Simulation summary

We ran PBEsol on the band of the twist of SiH2 bonded to N and O (one mode per cell) at the reacting site after the step O-SiMe3* + SiH2(NEt2)2 → O-SiH2(NEt2)* + SiMe3(NEt2) (earlier: SiMe3(NMe2) binds at O-H and loses NMe2 as HNMe2) on α-cristobalite SiO2(101) with 4.9 single silanols per nm² (1.6 nm² cell) (remark: not checked against measurements; the product may have lower forms; rough, from few k-points) and found that its in-plane IR intensity per cell (x + y) is 32 km/mol.